{"formula": "LuNb2Al4", "sg": "No. 139", "xc": "MACE-MPA-0 (machine-learned potential)", "bulk modulus [GPa]": 123}
{"formula": "Sr3CuPtO6", "sg": "No. 15", "xc": "GW (G₀W₀@r2SCAN)", "calculated band gap [eV]": 3.1}